Computed values

Calculations on monoclinic mercury chromium oxide Hg$_{2}$CrO$_{5}$ (space group C2/m, monoclinic) with r2SCAN+U yield a calculated electronic band gap of 1.6 eV.